Computed values

Formula & System & Theory & Remark & Integrated IR absorption intensity per cell, polarised along the surface normal [km/mol] \\
\hline
hydroxylated m-HfO₂(1̄11) surface (OH coverage: 2.3 nm⁻² terminal, 2.3 nm⁻² bridging) & band of the rock of CH3 bonded to C (mixed with the twist of CH2 bonded to C and Zn; wag of CH2 bonded to C and Zn; the lower in wavenumber of 2 such; 2 modes per cell) at the reacting site after the step O-H* + ZnEt2 → O-ZnEt* + C2H6, cell area 1.3 nm² & rev-vdW-DF2 & not checked against measurements; the product may have lower forms & 1.2 \\
GaN(0001), with NH2 on three in four of the top Ga atoms and NH3 on the rest & band of the torsion of NH2 bonded to Ga (the 4th highest in wavenumber of 4 such; 2 modes per cell), 1.0 nm² cell & rev-vdW-DF2 & not checked against measurements; the slab has an unscreened polarization field; less sure, as it couples to atoms that were held & 0.0 \\